Calculations on a substitutional Se dopant in trigonal Te with HSE06 yield a Se–Te nearest-neighbour bond length for charge 0 of 2.59 Å and an off-center displacement of Se (charge state 0) of 0.20 Å.